First-principles data

Formula  Symmetry  System  expt.  Theory  Remark  Result
cadmium silicon phosphide chalcopyrite  -  -  refractive index = 3.379 (at 632.8 nm, along c, 300 K)  r2SCAN+D3(BJ)-ATM  -  direction-averaged optical dielectric constant 9.585; isotropically averaged refractive index n(λ → ∞) 3.096
K2NiF4-type dicalcium silicate  -  +0.8% uniaxial strain along [110]  unstrained Ca2SiO4 (larnite): refractive index = 1.715 (at 589 nm, single tabulated value)  PBEsol+D3(BJ)  -  direction-averaged optical dielectric constant 3.796; isotropically averaged refractive index n(λ → ∞) 1.948
LuAu2GaS4  No. 82  -  -  PBEsol  doubtful  direction-averaged optical dielectric constant 8.883; isotropically averaged refractive index n(λ → ∞) 2.981
CsRbCa2AsSb  No. 99  -  -  LDA  -  direction-averaged optical dielectric constant 6.410; isotropically averaged refractive index n(λ → ∞) 2.532; optical anisotropy Δn (ne − no) -0.104; lowest optical phonon frequency at Γ (imaginary shown as negative) 43.36 cm⁻¹
TiAuGa  No. 216  -  -  PBEsol  doubtful  direction-averaged optical dielectric constant 24.54; Tr(κL)/3 at room temperature 23.67 W/m·K; mean phonon thermal conductivity κph at room temperature, excluding phonon-isotope scattering 23.86 W/m·K; isotropically averaged refractive index n(λ → ∞) 4.954
ScInZnSe3  No. 63  +1% biaxial strain in the (010) plane  -  PBEsol  doubtful  direction-averaged optical dielectric constant 11.01; isotropically averaged refractive index n(λ → ∞) 3.319
Cd4Zn4S7Se  No. 156  -  -  r2SCAN  doubtful  direction-averaged optical dielectric constant 5.632; isotropically averaged refractive index n(λ → ∞) 2.373
Cu2Bi2O2SSe  P4mm  -  -  PBEsol+D3(BJ)  doubtful  direction-averaged optical dielectric constant 13.59; isotropically averaged refractive index n(λ → ∞) 3.686
RbLi2BiCl6  No. 148  -  -  r2SCAN  -  direction-averaged optical dielectric constant 2.711; isotropically averaged refractive index n(λ → ∞) 1.647; optical anisotropy Δn (ne − no) -0.162
MgGa2SiO6  No. 87  -  -  PBEsol  doubtful  direction-averaged optical dielectric constant 5.892; isotropically averaged refractive index n(λ → ∞) 2.427
Cs2Ag2SiC3  No. 25  -  -  PBEsol  -  direction-averaged optical dielectric constant 4.176; isotropically averaged refractive index n(λ → ∞) 2.044
ScIn3O6  No. 31  -  -  r2SCAN+D3(BJ)-ATM  -  direction-averaged optical dielectric constant 5.037; isotropically averaged refractive index n(λ → ∞) 2.244
CaBiAsO6  No. 149  +1% biaxial strain in the (11-20) plane  -  SG4  -  direction-averaged optical dielectric constant 4.241; isotropically averaged refractive index n(λ → ∞) 2.059
NaPt2Se3  No. 166  -  -  EV93  doubtful  direction-averaged optical dielectric constant 10.32; isotropically averaged refractive index n(λ → ∞) 3.212
CsRbGeBr3Cl  No. 107  -  -  PBEsol  doubtful  direction-averaged optical dielectric constant 5.254; isotropically averaged refractive index n(λ → ∞) 2.292
lead titanate  No. 74  -  PbTiO3 (P4mm): electronic permittivity = 7 (300 K), refractive index = 2.668 (ceramic, at 633 nm)  PBEsol  -  direction-averaged optical dielectric constant 7.915; isotropically averaged refractive index n(λ → ∞) 2.813
CdMg4O5  No. 119  +6.75% shear strain between [001] and [100]  -  LDA  -  direction-averaged optical dielectric constant 3.557; isotropically averaged refractive index n(λ → ∞) 1.886
Li4AgI5  No. 160  -  -  r2SCAN+D3(BJ)  -  direction-averaged optical dielectric constant 3.305; isotropically averaged refractive index n(λ → ∞) 1.818; optical anisotropy Δn (ne − no) -0.016
Na2InAsIBr5  P1  -  -  PBEsol  doubtful  direction-averaged optical dielectric constant 6.377; isotropically averaged refractive index n(λ → ∞) 2.525
AgZn2AlSO3  No. 8  -  -  r2SCAN  -  direction-averaged optical dielectric constant 4.760; isotropically averaged refractive index n(λ → ∞) 2.182
LaCoPoO6  P312  +4.5% biaxial strain in the (0001) plane  -  PBEsol  doubtful  direction-averaged optical dielectric constant 11.78; isotropically averaged refractive index n(λ → ∞) 3.432
hafnium(IV) nitride  No. 227  -  -  r2SCAN  -  direction-averaged optical dielectric constant 8.003; isotropically averaged refractive index n(λ → ∞) 2.829; optical anisotropy Δn (ne − no) 0.000
ZrPd2O6  No. 162  -1% uniaxial strain along [1-100]  -  PBEsol  doubtful  direction-averaged optical dielectric constant 10.02; isotropically averaged refractive index n(λ → ∞) 3.165
Ca2InSbO6  No. 12  -  -  r2SCAN+D3(BJ)-ATM  -  direction-averaged optical dielectric constant 3.868; isotropically averaged refractive index n(λ → ∞) 1.967
Cs2TaOBr3Cl2  No. 42  -  -  r2SCAN  -  direction-averaged optical dielectric constant 2.906; isotropically averaged refractive index n(λ → ∞) 1.705
Sr2PBr  No. 141  -  -  LDA  doubtful  direction-averaged optical dielectric constant 6.819; isotropically averaged refractive index n(λ → ∞) 2.611
Cs2SeF2Br2Cl2  No. 69  -  -  PBEsol  -  direction-averaged optical dielectric constant 3.374; isotropically averaged refractive index n(λ → ∞) 1.837
CsSrH2F  No. 123  +3% biaxial strain in the (001) plane  -  PBEsol  -  direction-averaged optical dielectric constant 2.972; isotropically averaged refractive index n(λ → ∞) 1.724; optical anisotropy Δn (ne − no) -0.026
Cs2NaInCl4  P2/m  -  -  r2SCAN  -  direction-averaged optical dielectric constant 2.869; isotropically averaged refractive index n(λ → ∞) 1.694
RbCsTl2BrCl3  No. 6  -  -  EV93  -  direction-averaged optical dielectric constant 2.930; isotropically averaged refractive index n(λ → ∞) 1.712
CaHe2TiF6  Fm-3m  -  -  HLE16  -  direction-averaged optical dielectric constant 1.998; isotropically averaged refractive index n(λ → ∞) 1.413; optical anisotropy Δn (ne − no) 0.000
InGa5P6  R3  -  -  PBEsol  doubtful  direction-averaged optical dielectric constant 10.54; isotropically averaged refractive index n(λ → ∞) 3.247